According to r2SCAN+rVV10, a single adsorbed tantalum atom on (111)-oriented gold strained 3% in biaxial tension (remark: a lower site may have been missed; the adatom is metastable, as it's lower once it enters or rearranges the surface) has a distance to the nearest Au atom (at its lowest site) of 2.49 Å, a height above the clean surface's outermost atom (at its lowest site) of 1.40 Å, a Bader charge (at its lowest site) of 1.39 e and a magnitude of its Hirshfeld spin moment (at its lowest site) of 1.05 μB.